First-principles data

With rev-vdW-DF2//r2SCAN+rVV10, we obtain for the ligand transfer F* + AlCl(CH3)2 → Cl* + AlF(CH3)2, which hands Cl to a top Al atom (originally bonded to 3 O and 3 F; already with 1 Cl in place of as many F) on fluorinated alpha-Al₂O₃(0001), 15.3 F/nm² (1.37 nm² cell) (remark: not checked against measurements; a surface atom is also pulled from its site; the product has a lower form) a ΔE (separated reactants → separated products) of 1.76 eV and a reaction energy of the product desorption step of 1.36 eV.
Calculations on the breaking of the Si-O bond in a cluster model of SiO₂, Si(OH)₃-OSiH₃, on reaction with H₂PO₄⁻ in the aqueous phase (3 further explicit waters, etchant at 1 mol/L, associative path) with LC-ωPBE-D3(BJ)/SMD//B3LYP-D4 (remark: this method missed its lab check) yield a ΔG of the reactant complex vs. separated reactants (25 °C) of 5.7 kJ mol⁻¹, a ΔG‡(TS1) vs. separated reactants (Si–O formation, 25 °C) of 36.0 kJ mol⁻¹, a Gibbs free energy of the first intermediate (adduct) relative to the separated reactants at 25 °C of 32.6 kJ mol⁻¹, a free energy of the hydrogen-transfer transition state TS2 with respect to the isolated reactants at 25 °C of 57.7 kJ mol⁻¹, a G(INT2, adduct) − G(separated reactants) at 25 °C of 59.9 kJ mol⁻¹ and a product-complex free energy at 25 °C, referenced to the free reactants of 14.1 kJ mol⁻¹.
With B3LYP-D4/C-PCM, we obtain for Si-O scission by HF with HOAc (aqueous, SiO₂ modeled as the cluster Si(OSiH₃)₂F-OSiH₃) (3 further explicit waters, etchant at 1 mol/L, its parts already together, associative path) (remark: this method missed its lab check) a ΔG at 25 °C from the lower to the upper of the two points defining the ωB97M-V barrier of 53.7 kJ mol⁻¹.
With HSE06 (partly with r2SCAN force constants) + T-matrix and Boltzmann transport, we obtain for a substitutional Er impurity at the Ga site in wurtzite gallium nitride in P6₃mc (neutral, 1e20 defects/cm³, averaged over directions) (remark: the same calculation in r2SCAN missed its lab check; from a small supercell, whose images affect the defect strongly) a phononic thermal conductivity kph at 200 K of 136 W/(m·K), a phononic thermal conductivity kph at 400 K of 81.2 W/(m·K) and a phononic thermal conductivity kph at 600 K of 59.8 W/(m·K).
Calculations on the reaction Si-H + HBr → Si-Br + H2 of one molecule with one Si-H bond in hydrogenated a-SiCN containing 39 atom % H (Si₃₆N₂₂C₂₈H₅₄ supercell) (at one 1.5 Å bond picked as typical, with the attacked Si bonded to 1 H, 1 N and 2 C, and the leaving H to 1 Si, before the molecule comes) with r2SCAN+rVV10 (remark: the glass is a bond-switching model) yield a net Bader charge of the silicon atom under attack of 2.77 e and a net Bader charge on the departing H of -0.67 e.
With ωB97M-V/SMD//B3LYP-D4, we obtain for the third intermediate in the aqueous cleavage of the Si-N bond of Si(NH2)2F-NHSiH3 (a cluster model of silicon nitride) by H3PO4 with H3O⁺ (3 further explicit waters, etchant at 1 mol/L, its parts already together, associative path; at this point: adduct) a Si-N Wiberg bond order (bond to the leaving group) of 0.69, a q_IAO(central Si) of 1.81 e and an IAO partial charge of the leaving nitrogen atom of -1.20 e.
Calculations on the reaction O-H* + MoOF4 → O-MoF4(OH)* on hydroxylated m-ZrO₂(1̄11) with 4.5 bridging OH/nm² (1.33 nm² cell, gas at 10 Pa) with transition-state theory on HSE06-D3(BJ)//r2SCAN+rVV10 (remark: r2SCAN+rVV10 missed its lab check on sticking probabilities; includes a rearrangement of the surface; other bonds change too; the product can fall back, so it assumes a further step that takes 1 s; with estimated vibrations) yield a log10 of the net turnover frequency in s⁻¹ at 150 °C, neglecting competing reactions of -6.7, a log10 of the net turnover frequency in s⁻¹ at 250 °C, neglecting competing reactions of -4.2, a log10 of the net turnover frequency in s⁻¹ at 350 °C, neglecting competing reactions of -3.6 and a log10 of the net turnover frequency in s⁻¹ at 450 °C, neglecting competing reactions of -3.1.
Calculations on an O atom (of a hydroxyl; neighbours Ga at 2.09 Å (which has 5 O), In at 2.11 Å (5 O), Zn at 2.23 Å (5 O); H at 0.991 Å; 0.99 Å from the defect) at interstitial H (charge +1; as a hydroxyl; nearest metals In at 2.5 Å, Ga at 2.6 Å, Ga at 2.7 Å, Zn at 2.7 Å and In at 3.0 Å) in InGaZnO₄ in the amorphous phase (1 eV broadening, energy scale calibrated to ZnO's measured peak) with r2SCAN with a full core hole (remark: such values missed their lab check; a learned potential made the glass) yield an onset energy of the oxygen K-edge NEXAFS spectrum at the 0.25 Mb level of 533.14 eV, a centroid energy of the O K-edge absorption spectrum between 528 and 548 eV of 539.25 eV, an E_peak (O K-edge XAS, peak 1 of 2) of 536.7 eV and a position of the 2nd of 2 oxygen K-edge absorption peaks of 538.8 eV.
Calculations on the Σ37 (610)[001] symmetric tilt grain boundary in diamond-cubic Ge with DFT (r2SCAN) (remark: not checked against measurements; may depend on the cell's size) yield a work of separation of 1.76 J/m².
Calculations on gaseous CoH(CO) (name: carbonylhydridocobalt) with PBE0-D3(BJ)//ωB97X-D3(BJ) (remark: not checked against measurements; the double hybrid and the other functionals disagree) yield an electron affinity (adiabatic) of 1.06 eV and an anion VDE of 1.25 eV.
With transition-state theory on r2SCAN+rVV10, we obtain for the reaction Al (adatom) + Ga (top layer) → Al (top layer) + Ga (adatom) (an adatom's exchange into the top layer) on clean GaSb(110) (1.58 nm² cell) (remark: not checked against measurements; its electronic state is in doubt) a log10(k/s⁻¹) at 400 °C of 7.4, a log10(k/s⁻¹) at 550 °C of 8.4 and a log10(k/s⁻¹) at 700 °C of 9.1.
With DFT (r2SCAN), we obtain for wurtzite-phase Zn₀.₆₇Mg₀.₃₃O with an uncompensated oxygen vacancy concentration of 6.25% of O sites (stress-free, one quasi-random Zn32Mg16O45 cell, single domain) (remark: not checked against measurements) an elastic stiffness constant C11 of 194 GPa, an elastic stiffness constant C12 of 104 GPa, an elastic stiffness constant C13 of 91 GPa, an elastic stiffness constant C33 of 177 GPa and an elastic stiffness constant C44 of 46 GPa.
With LAK on r2SCAN geometries, we obtain for a Ga atom (bonded to 4 O at 1.81 to 1.90 Å) in amorphous indium gallium zinc oxide with an atomic ratio of In:Ga:Zn = 3:1:2 (defect-free, quenched sample 6) (remark: such values missed their lab check; a learned potential made the glass) a ⁷¹Ga C_Q of -16.0 MHz.
With DFT (r2SCAN), we obtain for a Ga atom (bonded to 6 O at 1.82 to 2.32 Å) in Ga₂O₃ in the amorphous phase (defect-free, quenched sample 1) (remark: such values missed their lab check; a learned potential made the glass) a ⁷¹Ga C_Q of -24.5 MHz and a η (EFG) of 0.11.
With HISS, we obtain for V_O + N near the interface of a-Al₂O₃ on a-InGaZn₄O₇ (1.9 Å into the amorphous Al2O3 from interface 1) (remark: one site in one model; a lower structure may be missing; includes a wider rearrangement of the stack; not checked against measurements) a reaction energy of passivation with N₂ as the atomic reservoir, EF at midgap of amorphous InGaZn₄O₇ (negative if exothermic) of 2.39 eV and a reaction energy for passivating the defect with NH₃ and liberating 3/2 H₂, Fermi level at the middle of the amorphous InGaZn₄O₇ band gap (exothermic negative) of 3.61 eV.
With r2SCAN-D4/SMD//B3LYP-D4, we obtain for the aqueous oxidation of the Si-H bond of Si(OSiH3)2(SiH3)-H (a cluster model of silicon's native oxide) by HO2⁻ (3 further explicit waters, etchant at 1 mol/L, multistep oxidation) (remark: this method missed its lab check; the change with temperature is unreliable) a log10 of the per-bond transition state theory rate in s⁻¹ at 80 °C in 1 M etchant of 7.6.
With LAK on r2SCAN geometries, we obtain for an In atom (bonded to 5 O at 2.07 to 2.25 Å) in amorphous indium gallium zinc oxide with an atomic ratio of In:Ga:Zn = 4:2:3 (defect-free, quenched sample 4) (remark: such values missed their lab check, which had only other elements; a learned potential made the glass; the sign means little, as η is near 1) a ¹¹⁵In NQCC (C_Q) of -103 MHz.
With PBE0-D3(BJ)//ωB97X-D3(BJ), we obtain for the gas-phase ion-pair formation e⁻ + BCl2(StBu) → BCl(StBu)⁺ + Cl⁻ + e⁻ (remark: not checked against measurements) a thermochemical threshold at 0 K of 7.87 eV.
Calculations on the gas-phase dissociation Ca(allyl)⁺ → Ca + allyl⁺ with ωB97M-V//ωB97X-D3(BJ) (remark: not checked against measurements) yield a dissociation energy (T = 0 K) of 4.28 eV.
With ωB97M-V/SMD//B3LYP-D4, we obtain for the third activated complex formed as H₃PO₄ breaks the Si–N bond of Si(NH₂)₂F-NHSiH₃ (a cluster mimicking silicon nitride) in aqueous solution (1 further explicit water, etchant at 1 mol/L, associative path; at this point: Si-O forms) a Si-N Wiberg bond order (bond to the leaving group) of 0.81, a q_IAO(central Si) of 1.86 e, an IAO partial charge of the leaving nitrogen atom of -1.19 e and a Si-O Wiberg bond order (forming bond) of 0.04.
Calculations on HCl-induced splitting of Si(OSiH₃)F₂-OSiH₃ (SiO₂ model cluster) at its Si–O bond under aqueous conditions (3 further explicit waters, etchant at 1 mol/L, its parts already together, associative path) with r2SCAN-D4/SMD//B3LYP-D4 (remark: this method missed its lab check) yield a Gibbs free energy barrier at 25 °C (largest rise from the reactants or any preceding minimum) of 99.6 kJ mol⁻¹ and a base-10 logarithm of the per-bond Eyring rate in s⁻¹ at 25 °C and a pre-associated etchant concentration of 1 mol L⁻¹ of -4.7.
Calculations on the reaction Ta-O-H* + HfCl4 → Ta-O-HfCl3* + HCl (next cycle's ligand exchange; following O-H* + TaCl5 → O-TaCl4* + HCl and then O-TaCl4* + H2O → O-TaCl3(OH)* + HCl and then O-TaCl3(OH)* + H2O → O-TaCl2(OH)2* + HCl and then O-TaCl2(OH)2* + H2O → O-TaCl(OH)3* + HCl and then O-TaCl(OH)3* + H2O → O-Ta(OH)4* + HCl; the grafted Ta is bonded to one O and one OH of the surface) on α-cristobalite SiO2(101) with 4.9 single silanols per nm² (1.63 nm² cell) with RPBE//r2SCAN+rVV10 (remark: r2SCAN+rVV10 missed its lab check on barriers; a higher saddle may lie on the way) yield a transition-state energy relative to the adsorbed state of 1.12 eV, a transition-state energy relative to the separated reactants of 0.35 eV, an activation energy of the reverse reaction starting from the adsorbed products of 0.22 eV and an overall reaction barrier, maximum energy rise from any state to a subsequent state, including product desorption of 1.12 eV.
With transition-state theory on HSE06-D3(BJ)//r2SCAN+rVV10 with a CCSD(T) cluster correction, we obtain for the etch step (*N)2(*NH)Si(CF3) + HCl(g) → (*N)2(*NH)SiCl + CHF3(g) (HCl replacing CF3) on β-Si₃N₄(0001) with NH₂ and NH coverages of 6.0 and 6.0 nm⁻² (1.50 nm² cell) (remark: r2SCAN+rVV10 missed its lab check on barriers) a common logarithm of the rate in s⁻¹ per empty site for crossing the barrier from the gas at 1 Torr and 25 °C of -36.6, a common logarithm of the rate in s⁻¹ per empty site for crossing the barrier from the gas at 1 Torr and 250 °C of -19.5, a common logarithm of the rate in s⁻¹ per empty site for crossing the barrier from the gas at 1 Torr and 600 °C of -10.3, a log10 k (k in s⁻¹, reaction from the adsorbed state, 25 °C) of -30.7 and a log10 k (k in s⁻¹, reaction from the adsorbed state, 250 °C) of -12.4.
With DFT (PBEsol), we obtain for SmAlO₃ with the ilmenite structure (stress-free) (remark: not checked against measurements; the ilmenite-type cell's phonons weren't tested) an E_rel (perovskite reference) of 1189.0 meV per formula unit.
Calculations on a C atom (bonded to O and W; C-O 1.14 Å, C-W 2.06 Å; one of 3 alike) of intact adsorbed W(CO)6 on p(2×2) asymmetric-dimer reconstruction of clean Si(100) (coverage 0.85 per nm²) with r2SCAN+rVV10 (remark: at best metastable, as a reacted form is lower) yield a z coordinate relative to the highest non-hydrogen atom of the slab without adsorbate of 3.8 Å.
With rev-vdW-DF2, we obtain for CC(O)C(O)O adsorbed on Cu(111) a minimum bond length from adsorbed-species carbon to surface copper of 1.91 Å, a minimum bond length from adsorbed-species oxygen to surface copper of 2.05 Å, a longest C–C bond in the adsorbed species of 1.60 Å and a longest C–O bond in the adsorbed species of 1.27 Å.
With r2SCAN-D4//ωB97X-D3(BJ), we obtain for gaseous GaF2Cl (name: chlorodifluorogallium) (remark: not checked against measurements) an adiabatic ionization potential of 12.15 eV, an electron affinity at the fixed neutral geometry of 0.66 eV, an electron affinity (adiabatic) of 1.96 eV and an anion VDE of 3.25 eV.
Calculations on the reaction O-[C6H11]* + HfCp(NMe2)3 → O-Hf(C5H5)(NMe2)2* + [C6H11]NMe2 (HfCp(NMe2)3 = (cyclopentadienyl)tris(dimethylamido)hafnium) at a full inhibitor layer of 3-hexyne (bound by hexyne + H* → C6H11*; 2.5 per nm²), less one molecule per cell, on non-crystalline HfO₂ with 6.7 surface OH groups per square nanometer (1.19 nm² cell, gas at 10 Pa) with transition-state theory on optB88-vdW//r2SCAN+rVV10 (remark: not checked against measurements; an unconfirmed saddle; one patch of a glass that a learned potential made; with estimated vibrations) yield a log10 k_fwd (k_fwd in s⁻¹, adsorbed reactant) at 250 °C of -3.8.
With HISS, we obtain for a peroxo defect of charge +2 arising from hole self-trapping in noncrystalline Ga-Zn oxide (Ga:Zn molar ratio 1:1) (on atoms within a few Å of an O site at the top of the valence band, originally bonded to Zn at 1.89 Å, Zn at 1.90 Å, Zn at 1.91 Å) (remark: a learned potential made the glass; not checked against measurements, and a related check on crystals missed; a single hole may be bound too weakly; one site in one model; a lower form of another sort isn't counted) a defect correlation energy U_eff of -0.03 eV.
With r2SCAN+rVV10, we obtain for the etch step CHF3(g) → CHF2 (on 2 Ru) + F (on 1 Al and 1 Ru) (CHF3 breaking its C-F bond) on bare (110) facet of RuAl (1.00 nm² cell) (remark: r2SCAN+rVV10's magnetism here may be an artefact) a zero-point vibrational energy correction to the barrier from the adsorbed state of -0.10 eV, a zero-point contribution to the energy of the transition state above the separated reactants of -0.11 eV, a ZPE correction to the adsorption energy before reaction of -0.01 eV and a change in zero-point energy from the separated reactants to the product of -0.07 eV.
With RPBE//r2SCAN+rVV10, we obtain for the reaction 1/2 O2(g) → O(surface) on initially bare Al(111), after adsorbing 14.5 O per nm² (0.83 nm² cell) (remark: r2SCAN+rVV10 missed its lab check) an integral reaction energy at this coverage, averaged from zero coverage of -4.26 eV and a mean reaction energy between 10.9 nm⁻² and this coverage of -4.49 eV.
Calculations on the gas-phase dissociative ionization e⁻ + SnPhCl3 → SnPhCl2⁺ + Cl + 2 e⁻ with ωB97M-V//ωB97X-D3(BJ) (remark: not checked against measurements) yield a thermochemical threshold at 0 K of 11.19 eV.